## PH₄I in P4/nmm, #129
r²SCAN+rVV10 results
theoretical minimum direct band gap: 4.31 eV
bandgap calculated with spin–orbit coupling (SOC): 3.93 eV

## C24H36N2O6 in P-1
r²SCAN+rVV10 results
d_NN(H–O): 0.98 Å
d_NN(H–N): 1.04 Å
d_NN(C–H): 1.08 Å
d_NN(C–O): 1.26 Å
minimum C–C interatomic distance: 1.34 Å